Simulation summary

At the transition-state theory on rev-vdW-DF2//r2SCAN+rVV10 level, the reaction SiH2* → SiH* + H* (decomposition of an adsorbed fragment; the group's H moves to a surface Si atom that is two bonds from its site) bridging the two atoms of one dimer (Si and Si) on otherwise clean Si (001)-2×1 surface with +3.0% in-plane lattice strain (2.51 nm² surface cell) (remark: r2SCAN+rVV10 missed its lab check on barriers; a bare dimer is flat rather than buckled in some state; on this stretched face a flat dimer may be lower; the path was followed in a higher electronic state) shows a log10(k/s⁻¹) at 400 °C of 5.4, a log10(k/s⁻¹) at 600 °C of 7.2, a log10(k/s⁻¹) at 800 °C of 8.3 and a log10(k/s⁻¹) at 1000 °C of 9.0. At the transition-state theory on HSE06-D3(BJ)//r2SCAN+rVV10 with a ωB97M-V cluster correction level, the etch step (*O)3SiCl + HF(g) + HF(g) → (*O)3SiF + HCl(g) + HF(g) (HF replacing Cl, with a second HF as the proton's relay) on Cl/α-cristobalite SiO$_{2}$(101) at a coverage of 4.9 nm⁻² (1.63 nm² surface cell) (remark: r2SCAN+rVV10 missed its lab check on barriers) shows a log10 of the elementary-step rate constant in s⁻¹ from the adsorbed state at T = 25 °C of -7.9, a log10 of the elementary-step rate constant in s⁻¹ from the adsorbed state at T = 250 °C of 0.2 and a log10 of the elementary-step rate constant in s⁻¹ from the adsorbed state at T = 600 °C of 4.3. According to transition-state theory on ωB97M-V//r2SCAN+rVV10, the reaction Si3H8(g) + H* → Si2H5* + SiH4(g) (exchange with a surface group; the molecule's Si atom gives one of its own H atoms to the leaving group, and takes the surface's) at a surface Ge atom next to Ge on Si(001)-2x1:H (2.36 nm² surface cell) (remark: not checked against measurements) has a log10 k$_{ads}$→TS (k in s⁻¹) at 800 °C of 3.9 and a log10 k$_{ads}$→TS (k in s⁻¹) at 1000 °C of 5.3.